Simulation summary

At the TPSSh level, trigonal AgLaSeSO8 [P3m1] shows a calculated min. direct gap of 3.871 eV.

At the PBEsol level, monoclinic Co3Pt2Mn [C2/m] (uniaxially strained by +0.75% along [010]) shows a magnetic moment of 1.39 μB per atom.